First-principles data

| crystal | case | theory | remark | ²H NMR quadrupolar coupling parameter C_Q [MHz] | EFG asymmetry parameter η |
|---|---|---|---|---|---|
| amorphous gallium-zinc oxide (2:1 Ga:Zn) | H atom (neighbours Ga at 1.69 Å (which has 4 O), Ga at 1.76 Å (4 O); nearest O at 2.39 and 2.39 Å) at interstitial H (charge -1; as H on metal; nearest metals Ga at 1.7 Å, Ga at 1.8 Å, Zn at 2.7 Å, Zn at 3.0 Å and Ga at 3.1 Å) | LAK on r2SCAN geometries | such values missed their lab check, which had only other elements; a learned potential made the glass; usually not the lowest form at this charge | 0.061 | 0.50 |
| In$_{2}$O$_{3}$ in the amorphous state | H atom (neighbours In at 1.82 Å (which has 4 O), In at 2.13 Å (5 O), In at 2.44 Å (4 O); nearest O at 2.79 and 2.81 Å) at an O vacancy holding two H (charge +2; as one H on metal and a hydroxyl; the missing O was bonded to 4 In; nearest metals In at 2.0 Å, In at 2.3 Å, In at 2.4 Å, In at 2.9 Å and In at 4.0 Å) | DFT-r2SCAN | such values missed their lab check, which had only other elements; a learned potential made the glass | 0.041 | 0.47 |
| a-In–Ga–Zn–O with cation ratio In:Ga:Zn = 2:3:1 | H atom (of a hydroxyl; nearest O at 0.993 and 1.61 Å; its O has Ga at 1.87 Å (which has 4 O), Ga at 2.26 Å (5 O), In at 2.32 Å (6 O)) at interstitial H (charge +1; as a hydroxyl; nearest metals Zn at 2.3 Å, Zn at 2.4 Å, Ga at 2.4 Å, Ga at 2.5 Å and In at 3.0 Å) | LAK on r2SCAN geometries | such values missed their lab check, which had only other elements; a learned potential made the glass | 0.196 | 0.06 |
| amorphous In-Ga oxide (In:Ga = 1:5) | H atom (neighbours Ga at 1.54 Å (which has 3 O), Ga at 1.93 Å (4 O); nearest O at 2.29 and 2.46 Å) at an O vacancy holding one H (charge -1; as H on metal; the missing O was bonded to 3 Ga; nearest metals Ga at 1.7 Å, Ga at 1.8 Å, Ga at 2.2 Å, In at 3.2 Å and Ga at 3.4 Å) | LAK on r2SCAN geometries | such values missed their lab check, which had only other elements; a learned potential made the glass; metals trap two of the electrons, and in HSE06 such forms are almost never as stable as charge +1 | 0.105 | 0.16 |
| a-In–Ga–Zn–O with cation ratio In:Ga:Zn = 3:1:1 | H atom (neighbours In at 1.74 Å (which has 4 O); nearest O at 2.46 and 2.78 Å; H at 2.26 Å) at an O vacancy holding two H (charge 0; as two H on metals; the missing O was bonded to 1 In and 2 Ga; nearest metals Ga at 2.0 Å, Ga at 2.2 Å, In at 2.7 Å, In at 3.4 Å and In at 3.6 Å) | HSE06 on r2SCAN geometries | such values missed their lab check, which had only other elements; a learned potential made the glass | 0.057 | 0.13 |